First-principles data

KPaVO₄ (Imma) / r²SCAN+U / electrons per atom (filled shells, K 3p): 5.9 / band centre from the valence band top (filled shells, K 3p): -13.37 eV / electrons per atom (filled shells, Pa 6d): 1.6 / band centre from the valence band top (filled shells, Pa 6d): -5.15 eV / electrons per atom (filled shells, Pa 5f): 1.6 / band centre from the valence band top (filled shells, Pa 5f): -3.62 eV
Ba₂Zn₃Al₅ (P-4m2) / r2SCAN / electrons per atom (filled shells, Ba 5p): 5.9 / band centre from the Fermi level (filled shells, Ba 5p): -13.31 eV / electrons per atom (filled shells, Zn 3d): 10 / band centre from the Fermi level (filled shells, Zn 3d): -7.28 eV / electrons per atom (filled shells, Al 3p): 2.6 / band centre from the Fermi level (filled shells, Al 3p): -2.59 eV
Ba6Bi4O (P4/mnc) / r²SCAN+rVV10 / electrons per atom (filled shells, O 2p): 5.3 / band centre from the valence band top (filled shells, O 2p): -3.31 eV
VMnAlB₂ (Amm2) / r2SCAN / electrons per atom (filled shells, V 3d): 4.0 / band centre from the Fermi level (filled shells, V 3d): -2.40 eV / electrons per atom (filled shells, Mn 3d): 5.8 / band centre from the Fermi level (filled shells, Mn 3d): -2.79 eV / electrons per atom (filled shells, Al 3p): 2.2 / band centre from the Fermi level (filled shells, Al 3p): -4.26 eV
MgMo2Ir3 (P4/mmm) / r2SCAN / electrons per atom (filled shells, Mo 4d): 5.2 / band centre from the Fermi level (filled shells, Mo 4d): -3.03 eV / electrons per atom (filled shells, Ir 5d): 8.0 / band centre from the Fermi level (filled shells, Ir 5d): -3.17 eV
V₂FeRuSb₂ (Pm) / r2SCAN / electrons per atom (filled shells, V 3d): 3.9 / band centre from the Fermi level (filled shells, V 3d): -1.91 eV / electrons per atom (filled shells, Fe 3d): 7.0 / band centre from the Fermi level (filled shells, Fe 3d): -2.22 eV / electrons per atom (filled shells, Ru 4d): 7.6 / band centre from the Fermi level (filled shells, Ru 4d): -2.80 eV
ordered Cs₀.₅Li₀.₅GaH₄ (R-3) / r2SCAN / electrons per atom (filled shells, Cs 5p): 5.9 / band centre from the valence band top (filled shells, Cs 5p): -6.46 eV / electrons per atom (filled shells, Ga 4s): 0.9 / band centre from the valence band top (filled shells, Ga 4s): -5.19 eV / electrons per atom (filled shells, Ga 4p): 2.1 / band centre from the valence band top (filled shells, Ga 4p): -0.79 eV
K₂ZnCl₂F₂ (I4/mmm) / r2SCAN / electrons per atom (filled shells, K 3p): 6.0 / band centre from the valence band top (filled shells, K 3p): -10.63 eV / electrons per atom (filled shells, Zn 3d): 10 / band centre from the valence band top (filled shells, Zn 3d): -4.01 eV / electrons per atom (filled shells, Cl 3p): 5.7 / band centre from the valence band top (filled shells, Cl 3p): -0.81 eV
PdVSe₄ (Cm) / r²SCAN+rVV10 / electrons per atom (filled shells, Pd 4d): 8.7 / band centre from the Fermi level (filled shells, Pd 4d): -4.38 eV / electrons per atom (filled shells, V 3d): 3.8 / band centre from the Fermi level (filled shells, V 3d): -2.19 eV / electrons per atom (filled shells, Se 4p): 4.3 / band centre from the Fermi level (filled shells, Se 4p): -3.23 eV
RbLiYI₅ (C2/c) / r²SCAN+rVV10 / electrons per atom (filled shells, Rb 4p): 6.0 / band centre from the valence band top (filled shells, Rb 4p): -9.74 eV / electrons per atom (filled shells, Y 4d): 1.7 / electrons per atom (filled shells, I 5p): 5.5 / band centre from the valence band top (filled shells, I 5p): -1.12 eV
EuIn₄ (C2/m) / r2SCAN / electrons per atom (filled shells, In 5p): 2.0 / band centre from the Fermi level (filled shells, In 5p): -3.01 eV
La₃CuAg₂In₃ (P-62m) / r2SCAN / electrons per atom (filled shells, Ag 4d): 9.7 / band centre from the Fermi level (filled shells, Ag 4d): -5.43 eV / electrons per atom (filled shells, In 5s): 1.2 / band centre from the Fermi level (filled shells, In 5s): -5.56 eV / electrons per atom (filled shells, In 5p): 2.3 / band centre from the Fermi level (filled shells, In 5p): -2.13 eV